According to DFT-PBEsol, Sr6SeTe5 (C2/m) has a B0 of 37 GPa. At the DFT-PBEsol level, BiCsSTe (R3m) shows a B0 of 33 GPa. At the DFT-PBEsol level, KMnCl3 (P21/m) (remark: not the ground state) shows a B0 of 13 GPa. At the DFT-PBEsol level, AgPt2Mo (P4/mmm) shows a B0 of 224 GPa. At the DFT-r2SCAN level, Mo2V3Co (R-3m) shows a B0 of 238 GPa. According to PET-OMat-S (machine-learned potential), GaCoFe4 (P4/mmm) has a B0 of 135 GPa. According to MACE-MPA-0+D3(BJ) (machine-learned potential), Ga3In3P2Sb2As2 (C2) has a B0 of 61 GPa. At the SevenNet-0 (machine-learned potential) level, NbTaNaKO6 (Pmmm) shows a B0 of 181 GPa. According to DFT-PBEsol, B5N2P2As (I-4m2) has a B0 of 205 GPa. At the DFT-PBEsol level, Cd4Y2Mg (C2/m) shows a B0 of 62 GPa. According to DFT-PBEsol, Au10IrAg (P-1) has a B0 of 180 GPa. At the DFT-r2SCAN level, HfZrPd2Ge2 (Pmn21) shows a B0 of 164 GPa. According to DFT-PBEsol, ScAsTe (P4/nmm) has a B0 of 80 GPa. At the DFT-PBEsol level, V2Nb2Ta3N7 (P3m1) shows a B0 of 347 GPa. At the DFT-r2SCAN level, Sc2PN (P4/mmm) shows a B0 of 131 GPa. According to PET-OMat-S (machine-learned potential), UCs2I6 (Fm-3m) has a B0 of 7 GPa.